Computed values

Within r2SCAN, with a whole hole, ScBC (P6$_{3}$/mmc) (element: C, hole: whole) is found to have a first inflection point of the C K-edge with a full core hole of 284.9 eV, an energy of the first absorption maximum at the carbon K edge in the full-core-hole (FCH) approximation of 285.5 eV, an absorption cross-section at the first C K-edge peak with a full core hole of 1.532 Mb and a C K-edge XANES main peak position with a full core hole of 289.0 eV.